Calculated properties

gas-phase dissociative electron attachment e⁻ + Co(CO)2(NO)(OH2) → Co(CO)(NO)(OH2)⁻ (as loosely held pieces) + CO / PBE0-D3(BJ)//ωB97X-D3(BJ) (remark: not checked against measurements) / reaction threshold energy from thermochemistry at 0 K: 0.08 eV